Task: estimate the PBE0@PBE result for GeSiO₄ (010) (Pc) (15.3 Å thick layer).
Answer: calculated band-gap energy 4.2 eV

Task: estimate the r2SCAN meta-GGA result for V substituting for Ta in TaW2Si6 (C2/m) (1 in 5).
Answer: N(E) within ~0.4 eV of EF 0.222 states/eV per atom

Q: What does DFT (PBE) give for neutral antisite Sb on the Ga sublattice (site 1 of 3) in Ga₅AlSb₆ (P2) (simulation box of 24 atoms) (remark: doubtful: it relaxed to a cell whose proportions differ from the given one's by over 8%)?
A: The calculated ε(lowest unoccupied) − ε(highest occupied) is 0.000 eV.

Q: What does PET-OMat-S (machine-learned potential) give for CeRu₂Si₂ (I4/mmm)?
A: The ΔHf is -0.9 eV per atom.

Q: What does DFT-LDA give for Ge substituting for Al in wurtzite AlAs (P63mc) (1 in 18)?
A: The calculated largest energy gap near the Fermi level is 0.543 eV and the calculated ε(lowest unoccupied) − ε(highest occupied) is 0.000 eV.
In the lab, undoped AlAs (F-43m) shows a band gap of 2.13 eV (indirect).

Q: What does PW91 give for CaY₂Te₂Se₂ (P2/m) (remark: doubtful: it includes the strain energy of another functional's geometry)?
A: The E_mix (ref. CaY₂Te₄ and CaY₂Se₄, both P2/m) is 5.223 meV atom⁻¹.

Q: What does HSE06 hybrid DFT give for a sheet of In6TeS5?
A: The calculated band-gap energy is 2.5 eV.

Task: estimate the revPBE result for a neutral Sn-on-Mn antisite in ilmenite-type MnSnO3 (R-3) (40-atom cell).
Answer: total spin moment per cell 5 Bohr magnetons and largest single-site spin moment (m_max) 4.548 Bohr magnetons

Q: What does AM05 give for AgNaTiO₃ (C2/c)?
A: The me* is 0.53 m₀.

Q: What does PBE+D3(BJ) give for a sheet of TiVTe4 (P2/m) (2 layers)?
A: The cleavage energy Ecl is 0.7 J/m2.

Q: What does PBEsol+U give for the (110) surface of rutile TiO2 (P42/mnm) (9.7 Å film) (remark: doubtful: it includes the strain energy of another functional's geometry)?
A: The surface energy γ is 1.1 J/m2.
Experiment gives TiO2 (rutile, P42/mnm) a mean surface energy of 2.2 J/m² (anhydrous surface).

Q: What does DFT (PBE) give for gamma-KNO₃ (11-20) (8.3 Å thick layer)?
A: The surface energy γ is 0.2 J/m2.

Task: estimate the HSE06 hybrid DFT result for a neutral Se-on-W antisite in WMoSe4 (P-6m2) (24-atom cell) (remark: doubtful).
Answer: total spin moment per cell 0.500 Bohr magnetons and largest single-site spin moment (m_max) 0.096 Bohr magnetons

Q: What does HSE06 hybrid DFT give for Mg₂ZnO₃ (10-10) (P-3m1) (5.2 Å thick layer)?
A: The electron affinity (EA) is 3.9 eV.

Q: What does HSE06@PBE give for a sheet of Si₂Ge₂H?
A: The electron affinity (EA) is 3.4 eV.

Q: What does r2SCAN+rVV10+SOC give for HfPtGe2 (Pmn21)?
A: The N(E) within ~0.2 eV of EF is 0.333 states/eV per atom.